m-ZrO$_{2}$, V$_\text{O}$, O site, CN = 3 (Zr), d$_{avg}$ = 2.09 Å, M = 1 μB (q = +1), 0 μB (q = 0), metastable at q = 0; HSE06 + one-dimensional multiphonon theory (remark: other routes probably dominate; such values missed their lab check badly, and real capture can be far faster); direct multiphonon-emission cross section for conduction-band electron capture at 300 K, q = +1 7e-15 cm²; direct multiphonon-emission cross section for conduction-band electron capture at 150 K, q = +1 1.2e-14 cm²; direct multiphonon-emission cross section for conduction-band electron capture at 450 K, q = +1 5.1e-15 cm²; direct multiphonon rate coefficient for electron capture at T = 300 K into the defect with initial charge q = +1 4.7e-08 cm³/s; E$_{σ}$ for electron capture near 300 K, initial charge state q = +1 -0.02 eV
monoclinic HfO$_{2}$, Ti$_\text{Hf}$, spin state with total moment 0 μB for defect charge 0 and 1 μB for defect charge -1; HISS + one-dimensional multiphonon theory with HSE06 coupling (remark: such values missed their lab check badly, and real capture can be far faster); direct multiphonon-emission cross section for conduction-band electron capture at 300 K, q = 0 1.3e-18 cm²
diamond cubic Si (Fd-3m), H$_\text{i}$, spin-polarized, total moment 1 μB at charge state 0 and 0 μB at charge state -1, not the lowest-energy structure but a metastable one at charge state 0; DD-r2SCAN + one-dimensional multiphonon theory with HSE06 coupling (remark: one charge is never the lowest (negative U); other routes probably dominate; such values missed their lab check badly, and real capture can be far faster); direct multiphonon-emission cross section for conduction-band electron capture at 300 K, q = 0 1.2e-19 cm²
zinc-blende SiGe (F-43m), Mn$_\text{i}$, ordered compound, not a random alloy, M$_{tot}$(q = +1) = 4 μB, M$_{tot}$(q = 0) = 3 μB; HSE06 + one-dimensional multiphonon theory (remark: the spin is unsure; from an extrapolated curve; near or past the s-wave limit, so it only shows fast capture; such values missed their lab check badly, and real capture can be far faster); direct multiphonon-emission cross section for conduction-band electron capture at 300 K, q = +1 3.3e-13 cm²; direct multiphonon-emission cross section for conduction-band electron capture at 150 K, q = +1 8e-13 cm²; direct multiphonon-emission cross section for conduction-band electron capture at 450 K, q = +1 1.9e-13 cm²; direct multiphonon rate coefficient for electron capture at T = 300 K into the defect with initial charge q = +1 6.7e-06 cm³/s; E$_{σ}$ for electron capture near 300 K, initial charge state q = +1 -0.03 eV
beta-Si$_{3}$N$_{4}$, Rh$_\text{i}$, spin state with total moment 0 μB for defect charge -1 and 1 μB for defect charge -2; DD-r2SCAN + one-dimensional multiphonon theory with HSE06 coupling (remark: one charge is never the lowest (negative U); such values missed their lab check badly, and real capture can be far faster); direct multiphonon-emission cross section for conduction-band electron capture at 300 K, q = -1 7e-18 cm²
4H-SiC (P63mc), vacancy of Si, on the hexagonal site of Si, net spin 2 μB at charge 0 and 3 μB at charge -1, in a metastable form at charge 0; HSE06 + one-dimensional multiphonon theory (remark: may be a broken-symmetry spin state; other routes probably dominate; such values missed their lab check badly, and real capture can be far faster); direct nonradiative multiphonon hole capture cross section at T = 300 K, initial charge state -1 5.1e-19 cm²; direct nonradiative multiphonon hole capture cross section at T = 150 K, initial charge state -1 6e-19 cm²; direct nonradiative multiphonon hole capture cross section at T = 450 K, initial charge state -1 7.7e-19 cm²; C$_{p}$ (300 K, direct multiphonon capture, defect charge q = -1 before capture) 4.6e-12 cm³/s; E$_{a}$(σ$_{p}$) near 300 K, q = -1 before capture 0.01 eV
wurtzite GaN, Ga$_\text{N}$, spin state with total moment 2 μB for defect charge 0 and 1 μB for defect charge -1; DD-r2SCAN + one-dimensional multiphonon theory with HSE06 coupling (remark: from an extrapolated curve; other routes probably dominate; such values missed their lab check badly, and real capture can be far faster); direct multiphonon-emission cross section for conduction-band electron capture at 300 K, q = 0 3.1e-17 cm²
InGaZnO4 (P2/m), interstitial N, with its cations ordered, net spin 0 μB at charge +3 and 1 μB at charge +2; r2SCAN + one-dimensional multiphonon theory with HSE06 coupling (remark: a lower electronic state was found; an unsure charge correction; from an extrapolated curve; other routes probably dominate; depends on where the coupling is taken; such values missed their lab check badly, and real capture can be far faster); direct multiphonon-emission cross section for conduction-band electron capture at 300 K, q = +3 6.9e-17 cm²
zinc-blende GaP (F-43m, no. 216), technetium on the gallium site, M_tot = 0 μ_B at q = 0, M_tot = 1 μ_B at q = -1; r2SCAN + one-dimensional multiphonon theory with HSE06 coupling (remark: from an extrapolated curve; other routes probably dominate; such values missed their lab check badly, and real capture can be far faster); direct multiphonon-emission cross section for conduction-band electron capture at 300 K, q = 0 7.5e-16 cm²